Ba4Bi3O12Sc (Im-3m), substitutional Pb impurity at the Bi site, 1 in 6 | DFT-PBEsol (remark: doubtful: the cells may differ in a second way, such as a distortion that only some of them made, so their differences needn't come from the stated change) | electronic DOS in a window of about ±0.4 eV centered on the Fermi energy: 0.125 states/eV per atom